Calculated properties

osmium monosilicide (OsSi) (No. 221)
functional: PBEsol + non-self-consistent spin-orbit coupling on rescaled r2SCAN geometries
remark: not checked against measurements
bulk ballistic conductance per unit area along [001] at 300 K: 0.355 ×10¹⁵ S/m²

Al3Ir (No. 194)
functional: r2SCAN meta-GGA
remark: not checked against measurements
bulk ballistic conductance per unit area along [2-1-10] at 300 K: 0.235 ×10¹⁵ S/m²

ditantalum silicide (Ta2Si) (No. 140)
functional: r2SCAN meta-GGA
remark: not checked against measurements
bulk ballistic conductance per unit area along [110] at 300 K: 0.409 ×10¹⁵ S/m²

ScAl (Pm-3m)
functional: r2SCAN meta-GGA
remark: not checked against measurements
bulk ballistic conductance per unit area along [1-21] at 300 K: 0.382 ×10¹⁵ S/m²

zirconium trialuminide (Al3Zr) (No. 139), D023 structure
functional: r2SCAN meta-GGA
remark: not checked against measurements
bulk ballistic conductance per unit area along [100] at 300 K: 0.435 ×10¹⁵ S/m²

purple plague (AuAl2) (No. 225)
functional: PBEsol + non-self-consistent spin-orbit coupling on rescaled r2SCAN geometries
remark: not checked against measurements
bulk ballistic conductance per unit area along [100] at 300 K: 0.661 ×10¹⁵ S/m²

titanium (Ti) (No. 194)
functional: r2SCAN meta-GGA
remark: not checked against measurements
bulk ballistic conductance per unit area along [11-2-3] at 300 K: 0.668 ×10¹⁵ S/m²